Computed values

With B3LYP-D4/C-PCM with no outer waters, we obtain for [Ga(C₆H₅O)(H₂O)₅]²⁺ in aqueous solution (octahedral, singlet, ligand bound by 1 phenolic O; ligand, in any protonation state: phenolate) a bond length from Ga to the ligand's phenolic O of 1.863 Å, a minimum Ga–O(H2O) bond distance of 2.023 Å and a longest Ga–OH2 bond length of 2.045 Å.

Calculations on [Ga(C₆H₅O₃)(H₂O)₄]²⁺ in aqueous solution (octahedral, singlet, ligand bound by 1 carbonyl O and 1 phenolic O; ligand, in any protonation state: maltolate) with B3LYP-D4/C-PCM with no outer waters yield a bond length from Ga to the ligand's phenolic O of 1.916 Å, a bond length from Ga to the ligand's carbonyl O of 1.971 Å, a minimum Ga–O(H2O) bond distance of 2.012 Å and a longest Ga–OH2 bond length of 2.047 Å.